pristine bixbyite-type Y₂O₃(111), Cl atom (bonded to Mo, and to Y of the surface; Cl-Mo 2.42 Å, Cl-surface Y 3.08 Å) of intact adsorbed MoO2Cl2, surface coverage 0.52 nm⁻² | r2SCAN ΔSCF on r2SCAN+rVV10 geometries (remark: its lab check passed, but had no case like this; partly dissociated, with a bond stretched by over 18%; at best metastable, as a reacted form is lower) | Cl 2p3/2 core-level binding energy (CLBE, from the surface's pre-adsorption vacuum level, aligned to one measured peak) 204.22 eV
(0001)-oriented wurtzite-phase ZnO, surface-hydroxylated to 5.6 bridging OH groups/nm², Cl atom (bonded to Al, and to Zn of the surface; Cl-Al 2.46 Å, Cl-surface Zn 2.63 Å) of intact adsorbed AlCl3, surface coverage 0.92 nm⁻² | r2SCAN ΔSCF on r2SCAN+rVV10 geometries (remark: its lab check passed, but had no case like this; the slab has an unscreened polarization field; partly dissociated, with a bond stretched by over 18%; the slab's own field lowers the top's lines by roughly 0.2 eV against the substrate's; at best metastable, as a reacted form is lower; a bond of the surface opens) | Cl 2p3/2 core-level binding energy (CLBE, from the surface's pre-adsorption vacuum level, aligned to one measured peak) 201.35 eV
bare Si(100) in the p(2×2) buckled-dimer reconstruction, Cl atom (in Cl3Mo; bonded to Mo, and to Si of the surface; one of 2 alike) of reacted MoCl5 (split into Cl3Mo (on Si) and 2 × Cl (on Si)), surface coverage 0.85 nm⁻² | HSE06 ΔSCF on r2SCAN+rVV10 geometries (remark: its lab check passed, but had no case like this; other products may be lower) | Cl 2p3/2 core-level binding energy (CLBE, from the surface's pre-adsorption vacuum level, aligned to one measured peak) 203.98 eV
clean monoclinic HfO₂(001) surface, Cl atom (bonded to 2 Hf of the surface) of reacted SiCl4 (split into Cl3Si (on Hf and O) and Cl (on Hf)), surface coverage 0.95 nm⁻² | r2SCAN ΔSCF on r2SCAN+rVV10 geometries (remark: its lab check passed, but had no case like this; the surface is metastable, as it has a lower form; includes a rearrangement of the slab; other products may be lower) | Cl 2p3/2 core-level binding energy (CLBE, from the surface's pre-adsorption vacuum level, aligned to one measured peak) 204.72 eV
pristine copper (111) substrate, Cl atom (bonded to C, and to Cu of the surface; one of 2 alike) of intact adsorbed CCl4, surface coverage 1.14 nm⁻² | RPBE ΔSCF on r2SCAN+rVV10 geometries (remark: its lab check passed, but had no case like this; at best metastable, as a reacted form is lower) | Cl 2p3/2 core-level binding energy (CLBE, Fermi-level reference, aligned to one measured peak) 199.87 eV
Ir(111)-(2×2)-O (θ = 1/4, fcc sites), Cl atom (bonded to Nb; Cl-Nb 2.34 Å) of intact adsorbed NbCl5, surface coverage 0.98 nm⁻² | r2SCAN ΔSCF on r2SCAN+rVV10 geometries (remark: its lab check passed, but had no case like this; partly dissociated, with a bond stretched by over 18%; at best metastable, as a reacted form is lower; a bond of the surface opens) | Cl 2p3/2 core-level binding energy (CLBE, Fermi-level reference, aligned to one measured peak) 197.27 eV
α-cristobalite SiO₂(101) with a surface OCH₃ density of 4.9 nm⁻², Cl atom (bonded to Hf; one of 4 alike) of intact adsorbed HfCl4, surface coverage 0.61 nm⁻² | r2SCAN ΔSCF on r2SCAN+rVV10 geometries (remark: its lab check passed, but had no case like this) | Cl 2p3/2 core-level binding energy (CLBE, from the surface's pre-adsorption vacuum level, aligned to one measured peak) 203.03 eV
bare NiSi(010), in the setting Pnma, whose b is the shortest axis, Cl atom (bonded to Al, and to Ni of the surface) of intact adsorbed AlMeCl2, coverage 0.89 per nm² | PBEsol ΔSCF on r2SCAN+rVV10 geometries (remark: its lab check passed, but had no case like this; the thin slab distorts; the surface is metastable, as it has a lower form; at best metastable, as a reacted form is lower) | Cl 2p3/2 core-level binding energy (CLBE, Fermi-level reference, aligned to one measured peak) 198.98 eV
clean rutile TiO₂(110) surface, Cl atom (in Cl3Si; bonded to Si, and to Ti of the surface; Cl-Si 2.11 Å, Cl-surface Ti 2.67 Å) of the adsorbed product of the step Si2Cl6 → SiCl3* + SiCl3* (SiCl3 = trichlorosilyl), surface coverage 0.87 nm⁻² | PBEsol ΔSCF on r2SCAN+rVV10 geometries (remark: its lab check passed, but had no case like this; the product may have lower forms) | Cl 2p3/2 core-level binding energy (CLBE, from the surface's pre-adsorption vacuum level, aligned to one measured peak) 205.53 eV
pristine tantalum (110) substrate, Cl atom (bonded to Si, and to 3 Ta of the surface) of intact adsorbed SiMe3Cl, surface coverage 0.81 nm⁻² | RPBE ΔSCF on r2SCAN+rVV10 geometries (remark: its lab check passed, but had no case like this; at best metastable, as a reacted form is lower) | Cl 2p3/2 core-level binding energy (CLBE, Fermi-level reference, aligned to one measured peak) 200.89 eV
bare Ge(100) in the p(2×2) buckled-dimer reconstruction, Cl atom (in Cl3Si; bonded to Si; one of 3 alike) of the adsorbed product of the step SiCl3* → SiCl2* + Cl* (earlier: Si2Cl6 dissociates at its bond to SiCl3; SiCl3 = trichlorosilyl), surface coverage 0.78 nm⁻² | PBEsol ΔSCF on r2SCAN+rVV10 geometries (remark: its lab check passed, but had no case like this; the product may have lower forms) | Cl 2p3/2 core-level binding energy (CLBE, from the surface's pre-adsorption vacuum level, aligned to one measured peak) 204.31 eV
pristine platinum (111) substrate, Cl atom (bonded to 3 Pt of the surface; one of 2 alike) of the adsorbed product of the step SiH2Cl* → SiH2* + Cl* (earlier: SiH2Cl2 dissociates at its bond to Cl), surface coverage 0.94 nm⁻² | r2SCAN ΔSCF on r2SCAN+rVV10 geometries (remark: its lab check passed, but had no case like this; the program warned about the relaxation's electronic state; the product may have lower forms) | Cl 2p3/2 core-level binding energy (CLBE, Fermi-level reference, aligned to one measured peak) 198.24 eV
pristine ruthenium (0001) substrate, Cl atom (bonded to Si) of intact adsorbed SiMeCl3, surface coverage 0.99 nm⁻² | RPBE ΔSCF on r2SCAN+rVV10 geometries (remark: its lab check passed, but had no case like this; at best metastable, as a reacted form is lower; the hole is probably overscreened in this small cell; a charge-transfer final state, so the main line may lie higher) | Cl 2p3/2 core-level binding energy (CLBE, Fermi-level reference, aligned to one measured peak) 200.60 eV
pristine cobalt (0001) substrate, Cl atom (in Cl4W; bonded to W) of the adsorbed product of the step WCl5 → WCl4* + Cl*, surface coverage 1.19 nm⁻² | RPBE ΔSCF on r2SCAN+rVV10 geometries (remark: its lab check passed, but had no case like this; the program warned about the relaxation's electronic state; the product may have lower forms) | Cl 2p3/2 core-level binding energy (CLBE, Fermi-level reference, aligned to one measured peak) 198.26 eV
hydroxylated α-Al2O3(0001), with 15.3 bridging OH per nm², Cl atom (in Cl5Ga2; bonded to 2 Ga) of the adsorbed product of the step O-H* + Ga2Cl6 → O-Ga2Cl5* + HCl, coverage 0.73 per nm² | HSE06 ΔSCF on r2SCAN+rVV10 geometries (remark: its lab check passed, but had no case like this; the product may have lower forms) | Cl 2p3/2 core-level binding energy (CLBE, from the surface's pre-adsorption vacuum level, aligned to one measured peak) 203.08 eV
bare bixbyite In2O3(111), Cl atom (bonded to Mo, and to In of the surface) of intact adsorbed MoO2Cl2, coverage 0.56 per nm² | HSE06 ΔSCF on r2SCAN+rVV10 geometries (remark: its lab check passed, but had no case like this; at best metastable, as a reacted form is lower) | Cl 2p3/2 core-level binding energy (CLBE, from the surface's pre-adsorption vacuum level, aligned to one measured peak) 204.60 eV
bare Cu2O(111), Cl atom (bonded to Cu of the surface) of reacted SiHCl3 (split into Cl2HSi (on Cu and O) and Cl (on Cu)), coverage 0.81 per nm² | HSE06 ΔSCF on r2SCAN+rVV10 geometries (remark: its lab check passed, but had no case like this; another termination may be more stable; the surface is metastable, as it has a lower form; includes a rearrangement of the slab; other products may be lower) | Cl 2p3/2 core-level binding energy (CLBE, from the surface's pre-adsorption vacuum level, aligned to one measured peak) 203.10 eV
clean Si-Co-Si trilayer-terminated CoSi₂(111), Cl atom (bonded to Sn; one of 2 alike) of intact adsorbed SnCl4, surface coverage 0.91 nm⁻² | PBEsol ΔSCF on r2SCAN+rVV10 geometries (remark: its lab check passed, but had no case like this; partly dissociated, with a bond stretched by over 18%; at best metastable, as a reacted form is lower) | Cl 2p3/2 core-level binding energy (CLBE, Fermi-level reference, aligned to one measured peak) 198.04 eV
Si₀.₅Ge₀.₅(100)-(2×1) slab whose dimer atoms each carry one Cl, Cl atom (in Cl2MoO2; bonded to Mo; one of 2 alike) of reacted MoO2Cl2 (turned into Cl3MoO2 (with Cl from the slab, on Si)), surface coverage 0.82 nm⁻² | PBEsol ΔSCF on r2SCAN+rVV10 geometries (remark: its lab check passed, but had no case like this; one random arrangement of the alloy; other products may be lower; less sure, as electrons probably drifted into a level that the hole pulls down) | Cl 2p3/2 core-level binding energy (CLBE, from the surface's pre-adsorption vacuum level, aligned to one measured peak) 203.75 eV
bare hexagonal La2O3(0001), Cl atom (bonded to 2 La of the surface) of reacted Si2Cl6 (split into Cl4Si2 (on La and O) and 2 × Cl (on La)), coverage 0.83 per nm² | PBEsol ΔSCF on r2SCAN+rVV10 geometries (remark: its lab check passed, but had no case like this; other products may be lower; a little less sure, as it converged slowly) | Cl 2p3/2 core-level binding energy (CLBE, from the surface's pre-adsorption vacuum level, aligned to one measured peak) 202.21 eV
clean C54-TiSi₂(001), Cl atom (in C2H6ClSi; bonded to Si, and to Ti of the surface) of reacted SiMe2Cl2 (split into C2H6ClSi (on Si and Ti) and Cl (on Ti)), surface coverage 0.64 nm⁻² | PBEsol ΔSCF on r2SCAN+rVV10 geometries (remark: its lab check passed, but had no case like this; the thin slab distorts; the surface is metastable, as it has a lower form; other products may be lower) | Cl 2p3/2 core-level binding energy (CLBE, Fermi-level reference, aligned to one measured peak) 200.01 eV
W(110), with half a layer of O in threefold hollows (2×1), Cl atom (in ClMoO2; bonded to Mo) of the adsorbed product of the step MoO2Cl2 → MoO2Cl* + Cl*, coverage 0.88 per nm² | RPBE ΔSCF on r2SCAN+rVV10 geometries (remark: its lab check passed, but had no case like this; the product may have lower forms) | Cl 2p3/2 core-level binding energy (CLBE, Fermi-level reference, aligned to one measured peak) 198.23 eV
amorphous Ta2O5 with 4.7 OH per nm², Cl atom (in ClH2Si; bonded to Si; accepting an H bond from O) of reacted SiH2Cl2 (split into ClH2Si (on O) and Cl (on Ta)), coverage 0.79 per nm² | r2SCAN ΔSCF on r2SCAN+rVV10 geometries (remark: its lab check passed, but had no case like this; one small patch, and a learned potential made the glass; the surface is metastable, as it has a lower form; other products may be lower) | Cl 2p3/2 core-level binding energy (CLBE, from the surface's pre-adsorption vacuum level, aligned to one measured peak) 204.71 eV
bare β-Ga₂O₃ (010) surface, Cl atom (in Cl3Hf; bonded to Hf, and to Ga of the surface; one of 2 alike) of reacted HfCl4 (split into Cl3Hf (on Ga and O) and Cl (on Ga)), surface coverage 0.73 nm⁻² | r2SCAN ΔSCF on r2SCAN+rVV10 geometries (remark: its lab check passed, but had no case like this; the surface is metastable, as it has a lower form; other products may be lower) | Cl 2p3/2 core-level binding energy (CLBE, from the surface's pre-adsorption vacuum level, aligned to one measured peak) 204.71 eV